First-principles data

Li2UN2 [P-3m1, trigonal], (11-20) surface plane, 3.4 Å film
functional: r²SCAN
DOS near E_F (about ±0.2 eV): 0.252 states/eV per atom
degree of spin polarisation around E_F: 96.03 %
max. atomic spin moment m_s: 1.616 μB